Compound; System; Theory; Remark; Initial-state O 1s binding-energy shift (relative to its element's mean in the defect-free film) [eV]; Initial-state O 1s binding-energy shift (relative to the same atom without the defect) [eV]
underdense amorphous InGaZnO4 of density 4.75 g/cm³; "O atom (bonded to 2 In and 1 Ga; 2.96 Å from the defect) at an O vacancy holding one H (charge +1; as H on metal; the missing O was bonded to 2 In and 1 Zn; nearest metals In at 2.1 Å, Zn at 2.5 Å, In at 2.6 Å, Zn at 2.9 Å and Zn at 3.7 Å)"; DFT-r2SCAN; "not checked against measurements; a learned potential made the glass; without the cell's charged background, about 0.2 eV higher per unit of positive charge; with the core hole its sign may differ"; 1.01; 0.55